{"formula": "bulk Si (Fd-3m) containing Be_Si defects at a site fraction of 1.56% (7.7×10²⁰ cm⁻³)", "case": "periodic array of neutral dopants, at the undoped r2SCAN lattice, no spin-orbit coupling", "xc": "HSE06 on r2SCAN geometries", "remark": "this method missed its lab check", "hole optical effective mass [m0]": 0.401, "unscreened plasma frequency [eV]": 2.31}
{"formula": "F-43m phase of BAs with Si-for-As substitution at 6.25% of the As positions (doping level 2.3×10²¹ cm⁻³)", "case": "periodic array of neutral dopants, at the undoped r2SCAN lattice, no spin-orbit coupling", "xc": "LAK on r2SCAN geometries", "remark": "the same calculation in HSE06 missed its lab check", "hole optical effective mass [m0]": 0.397, "unscreened plasma frequency [eV]": 2.81}
{"formula": "AlSb (F-43m) at a substitutional C doping level of 2.7×10²⁰ cm⁻³ (Sb-site dopant fraction x = 1.56%)", "case": "periodic array of neutral dopants, at the undoped r2SCAN+rVV10 lattice, no spin-orbit coupling", "xc": "r2SCAN", "remark": "the same calculation in HSE06 missed its lab check", "hole optical effective mass [m0]": 0.410, "unscreened plasma frequency [eV]": 0.949}
{"formula": "Si₃Ge:Tl (P-4m2, [Tl] = 7.5×10²⁰ cm⁻³, 6.25% of Ge sites)", "case": "ordered alloy, periodic array of neutral dopants, at the undoped r2SCAN lattice, no spin-orbit coupling", "xc": "LAK on r2SCAN geometries", "remark": "the same calculation in HSE06 missed its lab check; the mass is rough, as the band is strongly mixed", "hole optical effective mass [m0]": 0.373, "unscreened plasma frequency [eV]": 1.67}